Calculations on the (2 0 1) surface of Ti4C3 in #12 with r²SCAN yield a vacuum work function of 3.28 eV.

Calculations on the (0 0 1) surface of Ag6AuSn in #25 with the study of adsorption in HSE06+D4 (starting from r²SCAN+rVV10's structures) yield an energy of adsorption of hydrogen from D4-corrected HSE06 of 0.00 eV.

Calculations on the (100) surface of Ta2Cr3Si in Cmcm (no spin) with r²SCAN yield an E_surf of 3.14 J/m^2.

With r²SCAN, we obtain for Sc6Te2S3 in #12 a formation energy from the elements of -1.56 eV/atom.